Computed values

Crystal & System & Method & Remark & Ground-state Bader charge of Ir [e] & Bader atomic charge q(Ir) in the core-hole final state, hole charge counted [e] \\
\hline
Ir(111) (clean surface) & surface Ir atom (bonded to 9 Ir, and to O of the adsorbate; level with the adsorbate-free surface's top heavy atom) beside reacted SOCl2 (split into OS (on Ir) and 2 × Cl (on Ir)), adsorbate coverage of 0.98 per nm² & r2SCAN on r2SCAN+rVV10 geometries & other products may be lower & 0.22 & 0.04 \\